Q: What does SevenNet-l3i5+D3(BJ) (machine-learned potential) give for Sn₂OFI in No. 67?
A: The E_form is -1.51 eV atom⁻¹.

Task: estimate the PBEsol result for CaCdO₂ in No. 123.
Answer: lowest zone-centre optic mode frequency (negative when imaginary) 130.8 cm⁻¹

Task: estimate the PBEsol result for Sc₅AgS₈ in No. 216.
Answer: bulk modulus B 78 GPa

Q: What does PET-MAD-S 1.6 (machine-learned potential) give for ordered Hg₀.₆Zn₀.₄Te in No. 44?
A: The lowest zone-centre optic mode frequency (negative when imaginary) is 22.85 cm⁻¹, the direction-averaged lattice contribution to the thermal conductivity at 300 K is 1.172 W/m-K and the isotopically pure lattice thermal conductivity κ_pure at 300 K, averaged over x, y and z is 1.179 W/m-K.